Computed values

| Crystal | Space group | Case | Theory | Result |
|---|---|---|---|---|
| Hf3ZrN4 | Imm2 | (100) facet, 4.8 Å film | GGA-PBE | avg. NN distance rNN 2.112 Å; geometric slab thickness excluding atomic radii 3.053 Å; shortest interatomic distance 2.050 Å |
| zirconium triselenide | P21/m | 2D form, 2 layers | PBE+D3(BJ) | avg. NN distance rNN 2.567 Å; thickness between the outermost atoms 15.49 Å; mean interlayer d-spacing 9.262 Å |
| Sc4AlInN6 | C2/m | (010) facet, 9.4 Å film | GGA-PBEsol | avg. NN distance rNN 2.067 Å; geometric slab thickness excluding atomic radii 7.706 Å; shortest interatomic distance 1.946 Å |
| calcium bromide chloride | P2/m | - | GGA-PBEsol | avg. NN distance rNN 2.768 Å; lattice angle β of the conventional cell 94.43 degrees; mean bond length at the Br site for 3-fold coordination 2.867 Å; mean bond length at the Cl site for 3-fold coordination 2.728 Å |